Relaxed structures from a DFT study of COOH adsorbed on Mo(321) precovered with 6.3 Br per nm²

They can include metastable forms and reference structures, such as a clean host or a free molecule. Learned potentials proposed many of the starting structures, and made any amorphous part.

A slab (Br7CHMo66O2), relaxed in rev-vdW-DF2 with the first 30 atoms held:
77
Lattice="9.9571 0 0 -1.9914 11.1768 0 0 0 25" pbc="T T F"
Mo 0 0 6
Mo 7.966 1.863 6
Mo 5.974 3.726 6
Mo 3.983 5.588 6
Mo 1.991 7.451 6
Mo 0 9.314 6
Mo 2.987 0.532 6.841
Mo 0.996 2.395 6.841
Mo 8.961 4.258 6.841
Mo 6.97 6.121 6.841
Mo 4.978 7.983 6.841
Mo 2.987 9.846 6.841
Mo 5.974 1.065 7.683
Mo 3.983 2.927 7.683
Mo 1.991 4.79 7.683
Mo 0 6.653 7.683
Mo 7.966 8.516 7.683
Mo 5.974 10.379 7.683
Mo 8.961 1.597 8.525
Mo 6.97 3.46 8.525
Mo 4.978 5.322 8.525
Mo 2.987 7.185 8.525
Mo 0.996 9.048 8.525
Mo -0.996 10.911 8.525
Mo 3.983 0.266 9.366
Mo 1.991 2.129 9.366
Mo 0 3.992 9.366
Mo 7.966 5.854 9.366
Mo 5.974 7.717 9.366
Mo 3.983 9.58 9.366
Mo 6.995 0.803 10.223
Mo 4.992 2.654 10.196
Mo 2.999 4.517 10.223
Mo 1.014 6.392 10.204
Mo -0.982 8.257 10.229
Mo 6.989 10.117 10.208
Mo 7.985 3.187 11.017
Mo 4.008 6.902 11.022
Mo 0.044 1.323 11.099
Mo 6.011 5.042 11.056
Mo 2.021 8.767 11.066
Mo 0.03 10.64 11.083
Mo 6.968 7.465 11.846
Mo 3.021 11.164 11.848
Mo 3.04 1.832 11.904
Mo 1.022 3.742 11.867
Mo -0.979 5.553 11.907
Mo 5.001 9.302 11.904
Mo 8.002 0.498 12.73
Mo 4.018 4.234 12.711
Mo 0.012 7.897 12.715
Mo 6.022 2.339 12.751
Mo 1.986 6.072 12.778
Mo 7.967 9.784 12.807
Mo 1.049 1.226 13.548
Mo 7 4.917 13.476
Mo 4.982 6.667 13.489
Mo 2.991 8.478 13.458
Mo 8.956 2.917 13.628
Mo 1.004 10.369 13.583
Mo 4.051 1.538 14.28
Mo 2.073 3.434 14.34
Mo 5.964 9.037 14.286
Mo 3.891 10.879 14.287
Mo 0.04 5.342 14.353
Mo 7.932 7.12 14.351
Br 6.812 3.072 15.272
Br -1.024 10.49 15.29
C -0.055 2.899 15.55
Br 2.265 9.334 15.837
O 0.685 3.974 15.886
Br 5.737 7.032 16.053
Br 5.562 10.706 16.344
H 9.074 1.4 16.399
Br -0.529 6.801 16.443
Br 3.446 2.651 16.499
O -0.323 2.176 16.644

A slab (Br7CHMo66O2), relaxed in rev-vdW-DF2 with the first 30 atoms held:
77
Lattice="9.9571 0 0 -1.9914 11.1768 0 0 0 25" pbc="T T F"
Mo 0 0 6
Mo 7.966 1.863 6
Mo 5.974 3.726 6
Mo 3.983 5.588 6
Mo 1.991 7.451 6
Mo 0 9.314 6
Mo 2.987 0.532 6.841
Mo 0.996 2.395 6.841
Mo 8.961 4.258 6.841
Mo 6.97 6.121 6.841
Mo 4.978 7.983 6.841
Mo 2.987 9.846 6.841
Mo 5.974 1.065 7.683
Mo 3.983 2.927 7.683
Mo 1.991 4.79 7.683
Mo 0 6.653 7.683
Mo 7.966 8.516 7.683
Mo 5.974 10.379 7.683
Mo 8.961 1.597 8.525
Mo 6.97 3.46 8.525
Mo 4.978 5.322 8.525
Mo 2.987 7.185 8.525
Mo 0.996 9.048 8.525
Mo -0.996 10.911 8.525
Mo 3.983 0.266 9.366
Mo 1.991 2.129 9.366
Mo 0 3.992 9.366
Mo 7.966 5.854 9.366
Mo 5.974 7.717 9.366
Mo 3.983 9.58 9.366
Mo 6.988 0.807 10.209
Mo 4.987 2.663 10.191
Mo 2.992 4.531 10.225
Mo 1.014 6.386 10.205
Mo -0.98 8.253 10.238
Mo 6.992 10.117 10.213
Mo 7.978 3.187 11.014
Mo 0.038 1.317 11.095
Mo 6.018 5.046 11.051
Mo 4.022 6.902 11.073
Mo 2.03 8.755 11.067
Mo 0.035 10.628 11.079
Mo 5.007 -0.001 11.808
Mo 3.025 1.833 11.89
Mo 1.01 3.732 11.865
Mo -0.975 5.554 11.912
Mo 6.991 7.477 11.873
Mo 5.006 9.303 11.901
Mo 7.976 0.467 12.717
Mo 6.003 2.351 12.744
Mo 4.006 4.188 12.695
Mo 0.019 7.893 12.724
Mo 1.982 6.043 12.809
Mo 7.959 9.779 12.831
Mo 1.025 1.199 13.541
Mo 6.971 4.946 13.482
Mo 4.988 6.646 13.473
Mo 2.989 8.651 13.501
Mo 1.012 10.357 13.496
Mo 8.936 2.892 13.623
Mo 4.045 1.493 14.253
Mo 2.041 3.389 14.331
Mo 3.969 10.906 14.287
Mo 0.011 5.284 14.35
Mo 7.937 7.123 14.388
Mo 5.961 9.048 14.355
Br 6.797 3.097 15.259
Br 3.009 6.743 15.278
Br -0.888 10.465 15.342
C -0.089 2.825 15.547
O 0.646 3.9 15.891
H 9.016 1.334 16.388
Br -0.324 6.833 16.382
Br 6.33 7.461 16.438
Br 3.445 2.624 16.466
Br 5.286 10.718 16.461
O -0.364 2.095 16.635

A slab (Br7CHMo66O2), relaxed in rev-vdW-DF2 with the first 30 atoms held:
77
Lattice="9.9571 0 0 -1.9914 11.1768 0 0 0 25" pbc="T T F"
Mo 0 0 6
Mo 7.966 1.863 6
Mo 5.974 3.726 6
Mo 3.983 5.588 6
Mo 1.991 7.451 6
Mo 0 9.314 6
Mo 2.987 0.532 6.841
Mo 0.996 2.395 6.841
Mo 8.961 4.258 6.841
Mo 6.97 6.121 6.841
Mo 4.978 7.983 6.841
Mo 2.987 9.846 6.841
Mo 5.974 1.065 7.683
Mo 3.983 2.927 7.683
Mo 1.991 4.79 7.683
Mo 0 6.653 7.683
Mo 7.966 8.516 7.683
Mo 5.974 10.379 7.683
Mo 8.961 1.597 8.525
Mo 6.97 3.46 8.525
Mo 4.978 5.322 8.525
Mo 2.987 7.185 8.525
Mo 0.996 9.048 8.525
Mo -0.996 10.911 8.525
Mo 3.983 0.266 9.366
Mo 1.991 2.129 9.366
Mo 0 3.992 9.366
Mo 7.966 5.854 9.366
Mo 5.974 7.717 9.366
Mo 3.983 9.58 9.366
Mo 6.987 0.792 10.22
Mo 4.987 2.665 10.202
Mo 2.997 4.534 10.229
Mo 1.008 6.387 10.209
Mo -0.973 8.256 10.232
Mo 6.994 10.108 10.201
Mo 7.973 3.183 10.987
Mo 0.045 1.31 11.069
Mo 6.004 5.043 11.067
Mo 4.015 6.915 11.069
Mo 2.037 8.767 11.07
Mo 0.041 10.634 11.075
Mo 5.007 0.013 11.858
Mo 3.018 1.838 11.916
Mo 0.997 3.743 11.859
Mo -0.987 5.572 11.907
Mo 6.993 7.434 11.851
Mo 5.028 9.292 11.91
Mo 8 0.517 12.717
Mo 3.997 4.181 12.709
Mo 0.029 7.943 12.73
Mo 5.984 2.348 12.774
Mo 1.983 6.064 12.803
Mo 7.985 9.782 12.782
Mo 1.021 1.213 13.519
Mo 8.983 2.945 13.501
Mo 6.977 4.762 13.471
Mo 3.015 8.647 13.483
Mo 4.975 6.628 13.576
Mo 1.013 10.356 13.553
Mo 4.027 1.614 14.319
Mo 0.021 5.321 14.337
Mo 7.885 7.158 14.291
Mo 6.021 8.991 14.284
Mo 4.016 10.9 14.313
Mo 1.95 3.41 14.363
Br 2.927 6.838 15.306
Br -1.11 10.503 15.263
C -0.516 3.088 15.575
Br 6.22 5.641 15.837
O 0.492 3.88 15.936
Br 2.12 10.856 16.174
H 8.124 1.966 16.318
Br -0.444 6.972 16.34
Br 3.593 3.168 16.37
Br 5.527 10.277 16.45
O 8.848 2.545 16.641

A slab (Br7CHMo66O2), relaxed in rev-vdW-DF2 with the first 30 atoms held:
77
Lattice="9.9571 0 0 -1.9914 11.1768 0 0 0 25" pbc="T T F"
Mo 0 0 6
Mo 7.966 1.863 6
Mo 5.974 3.726 6
Mo 3.983 5.588 6
Mo 1.991 7.451 6
Mo 0 9.314 6
Mo 2.987 0.532 6.841
Mo 0.996 2.395 6.841
Mo 8.961 4.258 6.841
Mo 6.97 6.121 6.841
Mo 4.978 7.983 6.841
Mo 2.987 9.846 6.841
Mo 5.974 1.065 7.683
Mo 3.983 2.927 7.683
Mo 1.991 4.79 7.683
Mo 0 6.653 7.683
Mo 7.966 8.516 7.683
Mo 5.974 10.379 7.683
Mo 8.961 1.597 8.525
Mo 6.97 3.46 8.525
Mo 4.978 5.322 8.525
Mo 2.987 7.185 8.525
Mo 0.996 9.048 8.525
Mo -0.996 10.911 8.525
Mo 3.983 0.266 9.366
Mo 1.991 2.129 9.366
Mo 0 3.992 9.366
Mo 7.966 5.854 9.366
Mo 5.974 7.717 9.366
Mo 3.983 9.58 9.366
Mo 6.984 0.82 10.216
Mo 4.985 2.652 10.199
Mo 2.993 4.534 10.229
Mo 1.011 6.383 10.213
Mo -0.983 8.254 10.232
Mo 7.002 10.125 10.202
Mo 7.974 3.186 11.018
Mo 0.041 1.319 11.093
Mo 6.015 5.037 11.057
Mo 4.017 6.899 11.056
Mo 2.025 8.754 11.051
Mo 0.046 10.635 11.085
Mo 4.999 9.302 11.819
Mo 5.022 0.007 11.881
Mo 3.026 1.844 11.9
Mo 1.007 3.73 11.864
Mo -0.984 5.56 11.922
Mo 6.988 7.483 11.858
Mo 8.007 0.453 12.719
Mo 4.01 4.186 12.698
Mo -0.002 7.891 12.732
Mo 5.981 2.356 12.808
Mo 1.973 6.047 12.822
Mo 7.975 9.783 12.812
Mo 1.047 1.181 13.546
Mo 6.971 4.973 13.493
Mo 4.976 6.642 13.456
Mo 2.983 8.623 13.463
Mo 1.02 10.358 13.481
Mo 8.936 2.879 13.61
Mo 2.036 3.377 14.327
Mo 5.916 9.041 14.272
Mo 4.059 10.793 14.262
Mo 4.006 1.58 14.371
Mo -0.009 5.295 14.358
Mo 7.973 7.155 14.416
Br 6.852 3.128 15.264
Br 3.045 6.792 15.303
Br -0.837 10.446 15.353
C -0.062 2.761 15.504
O 0.609 3.867 15.87
H 9.14 1.208 16.284
Br 3.573 3.213 16.396
Br 5.102 0.153 16.525
Br -0.398 6.736 16.453
O -0.323 1.999 16.584
Br 6.46 8.161 16.558

A slab (Br7CHMo66O2), relaxed in rev-vdW-DF2 with the first 30 atoms held:
77
Lattice="9.9571 0 0 -1.9914 11.1768 0 0 0 25" pbc="T T F"
Mo 0 0 6
Mo 7.966 1.863 6
Mo 5.974 3.726 6
Mo 3.983 5.588 6
Mo 1.991 7.451 6
Mo 0 9.314 6
Mo 2.987 0.532 6.841
Mo 0.996 2.395 6.841
Mo 8.961 4.258 6.841
Mo 6.97 6.121 6.841
Mo 4.978 7.983 6.841
Mo 2.987 9.846 6.841
Mo 5.974 1.065 7.683
Mo 3.983 2.927 7.683
Mo 1.991 4.79 7.683
Mo 0 6.653 7.683
Mo 7.966 8.516 7.683
Mo 5.974 10.379 7.683
Mo 8.961 1.597 8.525
Mo 6.97 3.46 8.525
Mo 4.978 5.322 8.525
Mo 2.987 7.185 8.525
Mo 0.996 9.048 8.525
Mo -0.996 10.911 8.525
Mo 3.983 0.266 9.366
Mo 1.991 2.129 9.366
Mo 0 3.992 9.366
Mo 7.966 5.854 9.366
Mo 5.974 7.717 9.366
Mo 3.983 9.58 9.366
Mo 6.986 0.794 10.203
Mo 5.004 2.656 10.225
Mo 3.009 4.534 10.197
Mo 1.01 6.393 10.222
Mo -0.981 8.258 10.201
Mo 6.99 10.121 10.23
Mo 6.007 5.041 11.031
Mo 0.03 1.32 11.056
Mo 8.01 3.171 11.062
Mo 4.014 6.905 11.062
Mo 2.018 8.781 11.085
Mo 0.043 10.621 11.091
Mo 3.004 1.857 11.81
Mo -0.991 5.604 11.845
Mo 4.991 9.312 11.847
Mo 1.031 3.705 11.906
Mo 6.985 7.444 11.906
Mo 3.009 11.157 11.942
Mo 6.031 2.4 12.723
Mo 2.019 6.04 12.706
Mo 7.974 9.799 12.727
Mo 7.977 0.466 12.787
Mo 4.004 4.212 12.761
Mo -0.011 7.917 12.773
Mo 0.998 1.043 13.529
Mo 9.004 3.073 13.479
Mo 7 4.819 13.497
Mo 4.992 6.633 13.46
Mo 2.999 8.507 13.576
Mo 0.99 10.452 13.583
Mo 3.979 1.655 14.261
Mo 2.092 3.44 14.288
Mo -0.046 5.279 14.341
Mo 7.973 7.166 14.299
Mo 5.853 9.034 14.299
Mo 4.06 10.832 14.351
Br 8.884 1.246 15.273
Br 0.946 8.433 15.279
C 5.406 1.714 15.848
Br 4.258 7.44 15.857
Br 2.258 0.606 15.952
Br 7.792 5.208 16.103
O 5.904 0.58 16.204
H 5.333 3.541 16.288
Br 7.558 8.88 16.281
Br 1.506 4.716 16.429
O 5.716 2.721 16.67
